{"formula": "(010)-oriented monoclinic Mn₂SbVO₆ surface", "sg": "P2₁/c, #14", "case": "t_film = 5.4 Å", "xc": "PBEsol+DMFT", "remark": "not the ground state", "largest screened d-shell local moment in the paramagnetic phase [μB]": 4.836, "max. d-shell μ_inst [μB]": 4.853}
{"formula": "wolframite-type VInO₄", "sg": "P2/c, #13", "xc": "PBEsol+DMFT", "largest screened d-shell local moment in the paramagnetic phase [μB]": 0.058, "max. d-shell μ_inst [μB]": 1.453}